Simulation summary

gas-phase dissociative electron attachment e⁻ + Ga(hfac) → Ga⁻ + hfac, hfac: hexafluoroacetylacetonato
functional: PBE0-D3(BJ)//ωB97X-D3(BJ)
remark: not checked against measurements; an atom's spin-orbit lowering may be too small
thermodynamic energy threshold E_thr at 0 K: 4.22 eV

Cl atom elimination from SiHClBrI upon gas-phase electron capture to leave the SiHBrI⁻ anion
functional: r2SCAN-D4//ωB97X-D3(BJ)
remark: not checked against measurements
thermodynamic energy threshold E_thr at 0 K: 1.93 eV

the gas-phase dissociative electron attachment e⁻ + WSF4 → WSF3 + F⁻
functional: ωB97M-V//ωB97X-D3(BJ)
remark: not checked against measurements
thermodynamic energy threshold E_thr at 0 K: 1.98 eV

gas-phase dissociative ionization e⁻ + MgH(OiPr) → MgH + OiPr⁺ (rearranged) + 2 e⁻
functional: r2SCAN-D4//ωB97X-D3(BJ)
remark: not checked against measurements
thermodynamic energy threshold E_thr at 0 K: 9.63 eV

Br atom elimination from WBr4 upon gas-phase electron capture to leave the WBr3⁻ anion
functional: r2SCAN-D4//ωB97X-D3(BJ)
remark: not checked against measurements
thermodynamic energy threshold E_thr at 0 K: 1.53 eV

gas-phase dissociative electron attachment e⁻ + Ru(cod)(CO)2 → Ru(CO)2⁻ + cod, cod: 1,5-cyclooctadiene
functional: B2GP-PLYP-D3(BJ)//ωB97X-D3(BJ)
remark: not checked against measurements
thermodynamic energy threshold E_thr at 0 K: 1.61 eV

the gas-phase dissociative electron attachment e⁻ + Co(C2H4)2 → Co(C2H4)⁻ + C2H4
functional: PBE0-D3(BJ)//ωB97X-D3(BJ)
remark: not checked against measurements; a ground state's spin is unsure
thermodynamic energy threshold E_thr at 0 K: 1.33 eV

the gas-phase ion-pair formation e⁻ + AlH2(SiH3) → AlH(SiH3)⁺ + H⁻ + e⁻
functional: CCSD(T)//ωB97X-D3(BJ)
remark: not checked against measurements
thermodynamic energy threshold E_thr at 0 K: 9.40 eV